crystal, symmetry, theory, remark, CBM effective mass [m₀]
Y2S2Se, Immm, EV93, -, 0.52
Cu2GaBS4, I-42m, r²SCAN, doubtful, 0.26
magnesium cadmium zinc sulfide (MgCdZn2S4), Cm, HSE, -, 0.21
CsK2Ag3Sb2, R-3m, r2SCAN-L, -, 0.29
FrAgHgS2, I-4m2, PBEsol+SOC, doubtful: the gap is so narrow that the bands may be inverted, 0.09
Cs2CaMgBi2 intermetallic, P-4m2, mTASK, -, 0.25
Ag2CdSiS4, Pmn21, AM05, -, 0.19
NaLi3Sn2O6, P1, LDA, -, 0.42
Rb2Zn2PAs, P-6m2, r²SCAN, -, 0.12
strontium hafnium lead oxide (Sr4HfPbO8), P2/m, mBJ, -, 0.89
cesium strontium zinc sulfide (Cs2SrZn2S4), C2/m, LDA, -, 0.26
Pb5Se4Te, R3m, r2SCAN+SOC, -, 0.69
barium gallium oxide (Ba2Ga2O5), C2/m, r²SCAN, -, 0.37
ordered In0.4Ga0.6N, Imm2, HSE, -, 0.14
magnesium mercury zinc selenide (MgHgZnSe3), Pmm2, GGA-PBEsol, -, 0.07
In2SbAsS6, Pmn21, PBEsol+D3, -, 0.40
Al4NAs2P, R3m, HSE, -, 0.17
indium scandium nitride (In5ScN6), P31m, LDA, -, 0.12
lithium yttrium palladium silicide (LiYPdSi), F-43m, BEEF-vdW, -, 0.45
W2MoS5Se, Cm, GFN1-xTB (tight binding), doubtful: it relaxed to a cell whose proportions differ from the given one's by over 8%, 0.84
NaAuBaSe2, P2/c, AM05, -, 0.54
Be2AsN3, Cmc21, GGA-PBEsol, -, 0.54
Y2InSbO7, Ama2, LDA, -, 0.36
CaPb4Se3S2, Cm, GGA-PBEsol, doubtful, 0.22
barium aluminum bismuth oxide (Ba2AlBiO6), Fm-3m, r2SCAN+rVV10, -, 0.14
calcium indium oxide (Ca2In2O5), I-42m, r2SCAN+D4, -, 0.33
silver copper aluminum sulfide (AgCuAl2S4), I-42m, r2SCAN+rVV10, -, 0.25
Cs2H2S, C2/c, mTASK, -, 0.92
barium hafnium titanium oxide (Ba3HfTi2O9), P-3m1, LDA, -, 0.62
CaHg2Zn2Te5, R3m, r²SCAN, -, 0.07
InSi3C3N, Pm, GGA-PBEsol, -, 0.43
magnesium tin zinc oxide (Mg4SnZnO6), P-3m1, r²SCAN, -, 0.64